| Crystal | Symmetry | Case | Method | Remark | Result |
|---|---|---|---|---|---|
| rutile magnesium fluoride | - | niobium substituting for magnesium | r2SCAN with HSE06 band edges | less sure for a partly filled d or f shell; an unsure finite-size correction; the host's gap may be too narrow | (2+/3+) thermodynamic transition level above the valence band edge 2.08 eV; (2+/3+) thermodynamic transition level below the conduction band edge 7.39 eV; (+/2+) thermodynamic transition level above the valence band edge 4.12 eV; (+/2+) thermodynamic transition level below the conduction band edge 5.34 eV |
| α-alumina | - | hafnium substituting for aluminum neighboring zinc substituting for aluminum, in its lowest form at each charge | r2SCAN | its two charges lie on unlike sites or axes; not checked against measurements | (-/0) thermodynamic transition level above the valence band edge 6.54 eV; dε(0/-1)/dP, referenced to the VBM 11 meV/GPa; pressure derivative of the (0/-1) level depth below the conduction-band minimum 39 meV/GPa |
| zinc-blende SiGe | F-43m | interstitial H next to interstitial O, an ordered alloy, net spin 1 μB at charge 0 and 0 μB at charge -1 | HSE06 | one charge is never the lowest (negative U) | (-/0) thermodynamic transition level above the valence band edge 0.47 eV; (-/0) thermodynamic transition level below the conduction band edge 0.62 eV |
| monoclinic hafnium oxide | P21/c | tungsten interstitial, net spin 1 μB at charge +5 and 0 μB at charge +4 | HISS | the spin is unsure; an unsure charge correction; this method missed its lab check | (4+/5+) thermodynamic transition level above the valence band edge 2.35 eV; (4+/5+) thermodynamic transition level below the conduction band edge 4.23 eV |
| rhombohedral barium titanate | R3m | cadmium substituting for barium | HSE06 | the carriers may be the host's own; a charge may not be stable; the host's gap is unsure | (2+/4+) thermodynamic transition level above the valence band edge 0.72 eV; (2+/4+) thermodynamic transition level below the conduction band edge 3.44 eV; (0/2+) thermodynamic transition level above the valence band edge 0.97 eV; (0/2+) thermodynamic transition level below the conduction band edge 3.19 eV |
| ferroelectric LiTaO3 | R3c | Cu on Ta's site | DD-RSH-CAM | less sure for a partly filled d or f shell; the carriers may be the host's own; a charge may not be stable; this method missed its lab check | (2+/4+) thermodynamic transition level above the valence band edge 2.02 eV; (2+/4+) thermodynamic transition level below the conduction band edge 4.52 eV |
| polar orthorhombic zirconia | - | chlorine interstitial | DD-RSH-CAM | a lower state may be missing; the guest may have taken a host atom's site; a charge may not be stable; the carriers may be the host's own; this method missed its lab check | (3-/2-) thermodynamic transition level above the valence band edge 5.75 eV; (3-/2-) thermodynamic transition level below the conduction band edge 0.73 eV |
| Al_Se in free-standing monolayer InSe | - | - | dielectric-dependent range-separated hybrid r2SCAN | the same atoms are lower as another defect; such values missed their lab check | (0/+) thermodynamic transition level above the valence band edge 1.21 eV; (0/+) thermodynamic transition level below the conduction band edge 1.96 eV; ε(+1/0) − E_vac -5.73 eV |
| ferroelectric lithium niobate | R3c | gadolinium substituting for niobium | DD-RSH-CAM | 4f levels left out | (2-/4+) thermodynamic transition level above the valence band edge 2.23 eV; (2-/4+) thermodynamic transition level below the conduction band edge 3.96 eV |
| zircon-type hafnium silicate | - | tin substituting for hafnium, net spin 0 μB at charge 0 and 1 μB at charge -1 | HSE06 | one charge is never the lowest (negative U) | (-/0) thermodynamic transition level above the valence band edge 5.19 eV; (-/0) thermodynamic transition level below the conduction band edge 2.05 eV |
| InAl3As4 | P-43m | interstitial Si, an ordered alloy | G0W0 from r2SCAN + r2SCAN relaxation energies | a lower state may be missing; not converged with the cell's size; not checked against measurements | (0/2+) thermodynamic transition level above the valence band edge 1.07 eV |
| 4H-silicon carbide | - | fluorine substituting for carbon neighboring vanadium substituting for silicon, in its lowest form at each charge | r2SCAN | not checked against measurements | (-/0) thermodynamic transition level above the valence band edge 2.24 eV; dε(0/-1)/dP, referenced to the VBM 4 meV/GPa; pressure derivative of the (0/-1) level depth below the conduction-band minimum -1 meV/GPa |
| aluminum nitride | - | sulfur substituting for nitrogen neighboring titanium substituting for aluminum, in its lowest form at each charge | r2SCAN | the pair may not be bound; not checked against measurements | (+/2+) thermodynamic transition level above the valence band edge 2.21 eV; dε(+2/+1)/dP, referenced to the VBM 6 meV/GPa; pressure derivative of the (+2/+1) level depth below the conduction-band minimum 36 meV/GPa |
| HfZrO4 | Pc | Sb on Hf's site, net spin 1 μB at charge -2 and 0 μB at charge -3, in a metastable form at charge -3 | r2SCAN | one charge is never the lowest (negative U); the same atoms are lower as another defect; this method missed its lab check | (3-/2-) thermodynamic transition level above the valence band edge 4.21 eV; (3-/2-) thermodynamic transition level below the conduction band edge 0.26 eV |
| cristobalite-like GeSe2 | I-42d | interstitial P | HSE06 | a lower state may be missing; the guest may have taken a host atom's site; the host's gap may be too narrow; this method missed its lab check | (-/+) thermodynamic transition level above the valence band edge 1.10 eV; (-/+) thermodynamic transition level below the conduction band edge 1.35 eV |
| alpha-quartz silica | - | germanium substituting for silicon neighboring a hydrogen interstitial, net spin 0 μB at charge +1 and 1 μB at charge 0 | DD-r2SCAN | it has rearranged away from the named sites; one charge is never the lowest (negative U) | (0/+) thermodynamic transition level above the valence band edge 6.72 eV; (0/+) thermodynamic transition level below the conduction band edge 3.86 eV |